Calculations on Mg3P2 (Pn-3m) with SevenNet-0 (machine-learned potential) yield a lowest ω$_{opt}$(Γ) (< 0 if imaginary) of 72.48 1/cm.
With DFT-r2SCAN, we obtain for GaAlBa (P-6m2) a lowest ω$_{opt}$(Γ) (< 0 if imaginary) of 88.17 1/cm.